First-principles data

With DFT-r2SCAN, we obtain for a 2D sheet of GaAlIn10Te12 a me* of 0.23 m_0.
With revPBE+D3(BJ), we obtain for CdZn4S3Se2 [Cm] a me* of 0.13 m_0.
With r2SCAN+D3(BJ), we obtain for α-ZrNI [Pmmn] a me* of 0.45 m_0.
Calculations on MoW2TeO12 [P1] with DFT-PBEsol (remark: doubtful) yield a me* of 0.74 m_0.
With PBE+D3(BJ), we obtain for a 2D sheet of GaS (gallium(II) sulfide) [P-6m2] (2 layers) (remark: doubtful) a me* of 0.49 m_0.
With DFT-PBE, we obtain for SnTi2GeO8 [Immm] a me* of 0.55 m_0.
Calculations on Zn2BeCd2Mg3S8 [Cmm2] with DFT-PBEsol yield a me* of 0.21 m_0.
Calculations on Be2LaYO5 [Cc] with revTPSS (remark: doubtful) yield a me* of 1.93 m_0.
With DFT-PBEsol, we obtain for SnGe2N4 [P21/m] a me* of 0.19 m_0.
Calculations on Al6As2PSb3 [P31m] with DFT-PBEsol (remark: doubtful: the gap is so narrow that the bands may be inverted) yield a me* of 0.12 m_0.
With DFT-PBE, we obtain for HgPdCs2I3Cl3 [Fmm2] a me* of 1.13 m_0.
With DFT-r2SCAN, we obtain for a sheet of SnPtS4 [C2/m] (2 layers) a me* of 0.50 m_0.
With vdW-DF, we obtain for a 2D sheet of InTe (indium monotelluride) [R3m] (2 layers) a me* of 0.13 m_0.
Calculations on SrSiN2 [Cmce] with GLLB-SC yield a me* of 0.44 m_0.
Calculations on alpha-cristobalite silicon dioxide [P41212] with DFT-PBEsol yield a me* of 0.54 m_0. Experimentally, SiO2 (amorphous) has an electron mass of 0.5 m_e (film, tunnelling effective mass, thermally grown thin oxide, Fowler-Nordheim tunnelling).
Calculations on Ga5InP3As3 [P31m] with DFT-r2SCAN yield a me* of 0.13 m_0.
Calculations on PbZrBa2O6 [Fm-3m] with DFT-PBE yield a me* of 0.37 m_0.
Calculations on Al3Sc2YN6 [Cm] with DFT-PBE yield a me* of 0.52 m_0.
With DFT-PBE, we obtain for B3 aluminium phosphide a me* of 0.32 m_0.
Calculations on HfTiN2Cl2 [Pmm2] with GLLB-SC (remark: doubtful) yield a me* of 0.70 m_0.
With DFT-PBEsol, we obtain for GaVC2 [P63mc] a me* of 0.64 m_0.
With DFT-PBE, we obtain for Hf2SnGeO8 [I-4m2] a me* of 0.41 m_0.
With GLLB-SC, we obtain for Ge2SeTe [Cm] (remark: doubtful) a me* of 0.22 m_0.
Calculations on Ga3ScZn2O8 [R-3m] with r2SCAN+D3(BJ) yield a me* of 0.29 m_0.
With r2SCAN+D3(BJ), we obtain for a 2D sheet of TiZrHfS6 [R3] (2 layers) a me* of 0.59 m_0.
Calculations on a sheet of rucklidgeite (PbBi2Te4) [R-3m] (1 layer) with r2SCAN+rVV10 yield a me* of 0.11 m_0.
With r2SCAN+rVV10, we obtain for a sheet of InGaS2 [R3m] (3 layers) a me* of 0.22 m_0.
Calculations on Sn2Ge3Se2S3 [Cm] with revTPSS (remark: doubtful: the gap is so narrow that the bands may be inverted) yield a me* of 0.22 m_0.
With DFT-PBEsol, we obtain for Zr3HfSr2Ba2O12 [P4mm] a me* of 0.48 m_0.
Calculations on Al3InAs2Sb2 [Pmm2] with DFT (LDA) yield a me* of 0.10 m_0.
With GLLB-SC, we obtain for alpha-germanium monosulfide (remark: doubtful) a me* of 0.34 m_0.
Calculations on a 2D sheet of brucite-type CdH2O2 (4 layers) with optB88-vdW yield a me* of 0.28 m_0.